Zn7Fe22O40 [Cm] by r²SCAN+U -> computed VBM–CBM gap 1.50 eV
Ag1 Au1 Se1 [#12] by DFT-r2SCAN -> V/N 23.0 Å³ per atom
Cr1 F1 Se3 Zr1 [#62] by r²SCAN+rVV10 (remark: the magnetic order is undecided) -> magnetic moment 0.00 μB/atom
Cr2 O6 Os1 Rb1 [#182] by r²SCAN+U -> G-modulus 26 GPa, modulus of elasticity in tension 68 GPa